* CaPd2Sn(10-10) surface (P6_3/mmc), 3.9 Å film: PBEsol surface energy γ 1.31 J/m²
* NaPdTl2F6(100) surface (I4/mmm), 5.9 Å film: r²SCAN mean NN distance 2.187 Å, extent of the slab's atomic coordinates along the surface normal 5.328 Å, minimum nearest-neighbour distance 1.938 Å